First-principles data

r²SCAN predicts that CdIn4As4S (space group R3m) (under biaxial strain of +1% in the (10-10) plane) has a cell length c of 53.02 angstrom, a ρ_calc of 5.299 g/cm^3, a mean nearest-neighbour distance of 2.609 angstrom, a shortest bond length from As to its first coordination sphere of 2.621 angstrom, a longest As bond length in the first coordination shell of 2.678 angstrom and a strain perpendicular to the (10-10) plane of -0.777 %.
PBEsol predicts that Pb2GeSe3 (space group P-3m1) (under biaxial strain of +0.5% in the (10-10) plane) has a cell length c of 10.37 angstrom, a ρ_calc of 7.700 g/cm^3, a mean nearest-neighbour distance of 2.927 angstrom, a shortest bond length from Ge to its first coordination sphere of 2.828 angstrom, a longest Ge bond length in the first coordination shell of 2.836 angstrom and a strain perpendicular to the (10-10) plane of -0.441 %.
LDA predicts that SrPbSnTiO6 (space group I-4) (-0.75% biaxial strain in the (100) plane) has a cell length c of 7.912 angstrom, a ρ_calc of 7.636 g/cm^3, a mean nearest-neighbour distance of 2.068 angstrom, a shortest bond length from O to its first coordination sphere of 1.930 angstrom, a longest O bond length in the first coordination shell of 2.029 angstrom and a strain perpendicular to the (100) plane of 0.661 %.
PBE predicts that TaNbCo6 (space group P-6m2) (+0.75% uniaxial deformation along [11-20]) has a cell length c of 4.139 angstrom, a ρ_calc of 10.85 g/cm^3, a mean nearest-neighbour distance of 2.482 angstrom, a shortest bond length from Ta to its first coordination sphere of 2.582 angstrom, a longest Ta bond length in the first coordination shell of 2.602 angstrom and an average Poisson strain of -0.204 %.
PBEsol predicts that GaAlO3 (space group R3c) (+1.5% biaxial strain in the (10-10) plane) has a cell length c of 13.40 angstrom, a ρ_calc of 5.169 g/cm^3, a mean nearest-neighbour distance of 1.893 angstrom, a shortest bond length from Al to its first coordination sphere of 1.881 angstrom, a longest Al bond length in the first coordination shell of 1.997 angstrom and a strain perpendicular to the (10-10) plane of -0.993 %.
PBE predicts that Ga2CS (space group P3m1) (under biaxial strain of +1% in the (0001) plane) has a cell length c of 6.211 angstrom, a ρ_calc of 4.442 g/cm^3 and a strain perpendicular to the (0001) plane of -0.431 %.
PBEsol gives Pb3Ti2SnO9 (space group P4mm) (under biaxial strain of +2% in the (100) plane) a cell length c of 12.68 angstrom, a ρ_calc of 8.224 g/cm^3, a mean nearest-neighbour distance of 2.045 angstrom, a shortest bond length from Pb to its first coordination sphere of 2.493 angstrom, a longest Pb bond length in the first coordination shell of 3.215 angstrom and a strain perpendicular to the (100) plane of -1.565 %.
LDA predicts that InGa2As2Sb (space group P3m1) (under biaxial strain of +1% in the (10-10) plane) has a cell length c of 10.35 angstrom, a ρ_calc of 5.563 g/cm^3, a mean nearest-neighbour distance of 2.515 angstrom, a shortest bond length from As to its first coordination sphere of 2.436 angstrom, a longest As bond length in the first coordination shell of 2.635 angstrom and a strain perpendicular to the (10-10) plane of -0.709 %.
PBEsol predicts that HfZrCN (space group R3m) (under biaxial strain of -2.4% in the (10-10) plane) has a cell length c of 15.51 angstrom, a ρ_calc of 10.55 g/cm^3, a mean nearest-neighbour distance of 2.247 angstrom, a shortest bond length from N to its first coordination sphere of 2.240 angstrom, a longest N bond length in the first coordination shell of 2.313 angstrom and a strain perpendicular to the (10-10) plane of 1.423 %.
PBE gives MoP (space group P-6m2) (under biaxial strain of -2% in the (10-10) plane) a cell length c of 3.131 angstrom, a ρ_calc of 7.424 g/cm^3, a mean nearest-neighbour distance of 2.433 angstrom, a shortest bond length from Mo to its first coordination sphere of 2.433 angstrom, a longest Mo bond length in the first coordination shell of 2.448 angstrom and a strain perpendicular to the (10-10) plane of 1.693 %. Experimentally, unstrained MoP (P-6m2) has a density of 7.34 g/cm³. Experimentally, unstrained MoP (WC type, P-6m2) has a = 3.23, c = 3.2 Å.
PBE predicts that Sc4InN5 (space group I4/m) (under biaxial strain of -0.8% in the (100) plane) has a cell length c of 4.513 angstrom, a ρ_calc of 5.170 g/cm^3, a mean nearest-neighbour distance of 2.208 angstrom, a shortest bond length from Sc to its first coordination sphere of 2.188 angstrom, a longest Sc bond length in the first coordination shell of 2.315 angstrom and a strain perpendicular to the (100) plane of 0.535 %.
r²SCAN predicts that rhodochrosite (MnCO3) (space group R-3c) (under biaxial strain of +2% in the (10-10) plane) has a cell length c of 15.82 angstrom, a ρ_calc of 3.652 g/cm^3, a mean nearest-neighbour distance of 1.471 angstrom, a shortest bond length from O to its first coordination sphere of 1.293 angstrom, a longest O bond length in the first coordination shell of 1.294 angstrom and a strain perpendicular to the (10-10) plane of -1.583 %. In experiments on unstrained MnCO3 (hexagonal, R-3c), the density is 3.7 g/cm³ (298 K). In experiments on unstrained MnCO3 (rhodochrosite, R-3c), a = 4.777, c = 15.66 Å (synthetic).
PBE gives Hg (space group I4/mmm) a cell length c of 3.776 angstrom and a shortest interatomic distance involving Hg of 3.340 angstrom.
PBEsol gives AuNiSeTe (space group R3m) (at 12 gigapascals) (remark: doubtful) a cell length c of 19.28 angstrom.
PBEsol predicts that Mn2CoCuSb2 (space group P-4m2) (-1.5% biaxial strain in the (100) plane) has a cell length c of 5.836 angstrom, a ρ_calc of 7.990 g/cm^3, a mean nearest-neighbour distance of 2.497 angstrom, a shortest bond length from Co to its first coordination sphere of 2.475 angstrom, a longest Co bond length in the first coordination shell of 2.515 angstrom and a strain perpendicular to the (100) plane of 1.331 %.
r²SCAN gives LaZnSbS (space group P4/nmm) (under biaxial strain of -3% in the (100) plane) a cell length c of 9.273 angstrom, a ρ_calc of 5.930 g/cm^3, a mean nearest-neighbour distance of 2.749 angstrom, a shortest bond length from S to its first coordination sphere of 2.793 angstrom, a longest S bond length in the first coordination shell of 2.813 angstrom and a strain perpendicular to the (100) plane of 4.020 %.